Formula	System	Functional	Remark	Result
amorphous SiO$_2$ covered with Si-CH$_3$ at 4.1 per 100 Å²	one impact of a neutral 5 eV H atom, normal incidence, aimed 0.1 Å from the highest Si atom, on a line passing 1.28 Å from H 1.7 Å above the top and 1.40 Å from C 0.8 Å above the top, slab at 0 K, depth measured below the host's highest atom, negative above it	r²SCAN molecular dynamics	one trajectory, not a mean; a learned potential made the glass	instantaneous projectile kinetic energy (t = 0.3 fs) 5.01 eV; instantaneous projectile kinetic energy (t = 2.3 fs) 5.00 eV; instantaneous projectile kinetic energy (t = 4.4 fs) 4.95 eV; instantaneous projectile kinetic energy (t = 6.4 fs) 4.72 eV; instantaneous projectile kinetic energy (t = 8.5 fs) 4.19 eV; instantaneous projectile kinetic energy (t = 10.7 fs) 3.57 eV
baddeleyite-type hafnia	($\mathrm{N_{i}}$–$\mathrm{Ti_{Hf}}$) defect complex, total spin moment of 0 μB in the -1 charge state and 1 μB in the -2 charge state, with a metastable structure in the -1 charge state	r2SCAN	one charge is never the lowest (negative U); the host also self-traps holes; such values missed their lab check	full width at half maximum of the emission band at 0 K for hole capture at charge -2 0.50 eV